DFT results

Crystal; Space group; Case; observed; Functional; Remark; Result
SnSi7C8; Cm; In_Si defect (site 5 of 7), 1 in every 14 substituted; -; r2SCAN; -; "a 21.54 Å; b-axis length 3.158 Å; length of lattice vector c 5.496 Å; mean dopant–neighbour distance over the 4 closest atoms 2.145 Å; relative change in mean atomic volume 3.016 %"
Mg4ZnO5; R-3m; Sb substituting for Zn, 1 in 4; -; r2SCAN; doubtful: two programs disagree under PBEsol; substitution energy E_sub 5.80 eV
(100)-oriented In2SeS surface; Pmn21; slab thickness = 8.2 Å; -; PET-OMat-S (machine-learned potential); -; surface energy γ 0.41 J m-2
Zr2CN; P4/mmm; (110) surface, 11.5 Å film; -; r2SCAN; -; work function 2.78 eV
SiO2; C2221; (110) surface, 4.3 Å film; bulk SiO2 (quartz, P3121): band gap 9.0 eV (approximate); HSE06@PBE; -; computed energy band gap 7.47 eV
Pd3CuZr3Si2; P-62m; -; -; PBEsol; -; "average DOS within approximately ±0.4 eV of the Fermi level 0.540 states/eV per atom; formation energy referenced to the P31m phases of Zr3Cu4Si2 and Zr3Pd4Si2 -57.24 meV per atom"
Li2PdO2; Immm; F substituting for O, 1 in 18; -; HSE06@PBE; -; "computed highest occupied to lowest unoccupied eigenvalue gap 1.109 eV; total spin moment per cell 1 μ_B; largest local spin magnetic moment μ_spin 0.295 μ_B"
anti-NiAs-type NbN; -; -; NbN (phase not stated): formation enthalpy -59 kcal/mol (298 K); PET-OMAD-S (machine-learned potential); -; ΔHf -1.33 eV per atom
NbWAl6; Cmmm; Zn substituting for Al (site 1 of 3), 1 in 24; -; PBE+rVV10L; doubtful: it includes the strain energy of another functional's geometry; substitution energy E_sub -0.18 eV
PtSiS; P213; neutral V_Pt defect, 24-atom supercell, referenced to the pure elements; -; PBEsol; doubtful: it includes the strain energy of another functional's geometry; E_f 4.63 eV
ZrTi2HfO8; P422; -; -; PBEsol+U; doubtful: the cell and its end members may not have kept one structure; formation energy referenced to the P-42m phases of Hf3ZrO8 and Ti3ZrO8 -34.02 meV per atom
GaAlO3; R-3; (10-11) surface, 16.1 Å film; -; optB88-vdW; -; ionization energy 7.23 eV
(100)-oriented Zn5S2Se2Te surface; Imm2; slab thickness = 6.0 Å; -; r2SCAN; -; surface energy γ 0.45 J m-2
(100)-oriented orthorhombic MgSiO3 perovskite surface; -; slab thickness = 4.9 Å; -; PBE; -; ionization energy 5.98 eV
(010)-oriented CoFe3 surface; Cmmm; slab thickness = 7.9 Å; -; PBEsol; -; net spin moment 2.36 μB per atom
ErRuNiSi2; I-4m2; -; -; PBE; -; "a 3.969 Å; length of lattice vector c 10.04 Å; density ρ 8.044 g/cc; average distance from each atom to its closest neighbor 2.496 Å; closest atom–atom distance 2.353 Å"